Calculated properties

Calculations on V8Au (I4/mmm, no. 139) (under biaxial strain of +2% in the (001) plane) with DFT-PBEsol yield a density of states within about 0.2 eV of the Fermi level of 1.026 states/eV per atom, an energy relative to the unstrained cell of 9.515 meV/atom and a mean in-plane stress, positive in tension of 5.703 GPa.
Calculations on IrPt3 (P4/mmm, no. 123) with DFT-PBEsol (remark: doubtful) yield a density of states within about 0.2 eV of the Fermi level of 1.558 states/eV per atom.
With AM05, we obtain for Y3Co2Ga (P4/mmm, no. 123) (under biaxial strain of -1.5% in the (001) plane) a density of states within about 0.2 eV of the Fermi level of 0.609 states/eV per atom, a spin polarisation near the Fermi level of 10.57 % and a largest spin moment on one atom of 0.631 μB.
Calculations on IrAu3 (I4/mmm) (on the lattice of IrPt3) with DFT-HSE06 yield a density of states within about 0.2 eV of the Fermi level of 0.567 states/eV per atom and a mean Fermi velocity of 4.101 10⁵ m/s.
With DFT-HSE06, we obtain for Ti3Ga5 (Pmmm, no. 47) a density of states within about 0.2 eV of the Fermi level of 0.387 states/eV per atom, a shear modulus (Hill average) of 80.12 GPa, a Young's modulus (Hill average) of 196.4 GPa, a Poisson's ratio (Hill average) of 0.225, a longitudinal speed of sound in a polycrystal of 5.857 km/s and a transverse speed of sound in a polycrystal of 3.487 km/s.
Calculations on ZrHfNbN3 (P3m1, no. 156) with r²SCAN+SOC yield a density of states within about 0.2 eV of the Fermi level of 0.331 states/eV per atom.
With DFT (LDA), we obtain for Pt5Ag (P4/mmm) (remark: doubtful) a density of states within about 0.2 eV of the Fermi level of 1.463 states/eV per atom.
Calculations on HfW3B4 (Pmm2, no. 25) with DFT-r2SCAN yield a density of states within about 0.2 eV of the Fermi level of 0.311 states/eV per atom.
Calculations on IrPt2Fe (Pmmm, no. 47) with MN15-L (remark: not the ground state) yield a density of states within about 0.2 eV of the Fermi level of 0.853 states/eV per atom, a mean Fermi velocity of 3.510 10⁵ m/s, a spin polarisation near the Fermi level of -10.47 % and a largest spin moment on one atom of 3.483 μB.
With TM, we obtain for PdSi (Pm-3m, no. 221) a density of states within about 0.2 eV of the Fermi level of 0.329 states/eV per atom and a mean Fermi velocity of 9.238 10⁵ m/s.
Calculations on AgNiP (P4/nmm, no. 129) (same cell size and shape as MgNiP) with DFT-HSE06 yield a density of states within about 0.2 eV of the Fermi level of 0.505 states/eV per atom.
With DFT-HSE06, we obtain for Nb3Mo2 (I4/mmm, no. 139) a density of states within about 0.2 eV of the Fermi level of 0.625 states/eV per atom.
With LAK, we obtain for Ir2Rh (Immm) a density of states within about 0.2 eV of the Fermi level of 0.943 states/eV per atom and a mean Fermi velocity of 5.596 10⁵ m/s.
Calculations on CsCl-type IrAl (biaxially strained by +2.25% in the (110) plane, cell otherwise fixed) with r²SCAN-L yield a density of states within about 0.2 eV of the Fermi level of 0.344 states/eV per atom, a mean Fermi velocity of 3.366 10⁵ m/s, an energy relative to the unstrained cell of 20.80 meV/atom and a mean in-plane stress, positive in tension of 10.89 GPa.
Calculations on delta1-MoN (sheared by +2.4% between the [11-20] and [0001] axes) with DFT-HSE06 yield a density of states within about 0.2 eV of the Fermi level of 0.444 states/eV per atom, a mean Fermi velocity of 7.570 10⁵ m/s, an energy relative to the unstrained cell of 2.708 meV/atom and a shear stress of 3.770 GPa.
Calculations on SrHgSn (P63mc) with r²SCAN+SOC yield a density of states within about 0.2 eV of the Fermi level of 0.120 states/eV per atom.
Calculations on ZnCrO3 (R-3) with PBEsol+SOC yield a density of states within about 0.2 eV of the Fermi level of 0.600 states/eV per atom, a largest spin moment on one atom of 2.012 μB and a largest orbital moment on one atom, in size of 0.040 μB.
With r²SCAN+SOC, we obtain for Mg2Sc2Cu4B (I4/mmm, no. 139) a density of states within about 0.2 eV of the Fermi level of 0.500 states/eV per atom.
Calculations on HfZrMoAu (P4mm) (on the lattice of HfZrMoRh) with WC yield a density of states within about 0.2 eV of the Fermi level of 0.758 states/eV per atom and a mean Fermi velocity of 4.278 10⁵ m/s.
Calculations on LaGa2AlSb4 (C2/m, no. 12) (same cell size and shape as InGa2AlSb4) with DFT-PBEsol yield a density of states within about 0.2 eV of the Fermi level of 0.491 states/eV per atom.
Calculations on LiSi2Sb3 (Imm2, no. 44) with optB86b-vdW yield a density of states within about 0.2 eV of the Fermi level of 0.145 states/eV per atom.
With HSE12s+SOC, we obtain for Ni4GaAs3 (P-6m2, no. 187) a density of states within about 0.2 eV of the Fermi level of 0.300 states/eV per atom.
Calculations on SrPd2GeP (I4mm, no. 107) with r²SCAN-L yield a density of states within about 0.2 eV of the Fermi level of 0.452 states/eV per atom.
Calculations on PdRh2Ga3 (P4/mmm, no. 123) with LDA (VWN) yield a density of states within about 0.2 eV of the Fermi level of 0.382 states/eV per atom.
With HSE03, we obtain for NbZn2 (I4/mmm, no. 139) a density of states within about 0.2 eV of the Fermi level of 0.277 states/eV per atom, a mean Fermi velocity of 7.356 10⁵ m/s, a shear modulus (Hill average) of 66.22 GPa, a Young's modulus (Hill average) of 168.7 GPa, a Poisson's ratio (Hill average) of 0.274 and a longitudinal speed of sound in a polycrystal of 5.150 km/s.
With HLE17, we obtain for Ba2Mn2FeCoP4 (C222, no. 21) (at 3 GPa) a density of states within about 0.2 eV of the Fermi level of 0.678 states/eV per atom.
Calculations on LaY2NC2 (P-3m1, no. 164) (under biaxial strain of +2% in the (0001) plane) with AM05 yield a density of states within about 0.2 eV of the Fermi level of 1.075 states/eV per atom, an energy relative to the unstrained cell of 9.479 meV/atom and a mean in-plane stress, positive in tension of 4.290 GPa.
Calculations on ordered BaZn0.5Cd0.5 (Fm-3m, no. 225) with PBEsol+SOC yield a density of states within about 0.2 eV of the Fermi level of 0.733 states/eV per atom and a mean Fermi velocity of 4.908 10⁵ m/s.
Calculations on V8Rh (I4/mmm, no. 139) (uniaxially strained by +2.4% along [001]) with r²SCAN+SOC yield a density of states within about 0.2 eV of the Fermi level of 1.073 states/eV per atom.
Calculations on W2TiSi2C5 (R3m, no. 160) (uniaxially strained by +2% along [0001]) with optB86b-vdW yield a density of states within about 0.2 eV of the Fermi level of 0.361 states/eV per atom.
With rMS-RPBEl, we obtain for TiRhCuGa (F-43m) (+2.4% biaxial strain in the (111) plane, other dimensions held) a density of states within about 0.2 eV of the Fermi level of 0.765 states/eV per atom, a mean Fermi velocity of 3.063 10⁵ m/s, an energy relative to the unstrained cell of 17.33 meV/atom and a mean in-plane stress, positive in tension of 8.242 GPa.
Calculations on Lu2SnN (R-3m) with rev-vdW-DF2 yield a density of states within about 0.2 eV of the Fermi level of 0.259 states/eV per atom and a mean Fermi velocity of 6.593 10⁵ m/s.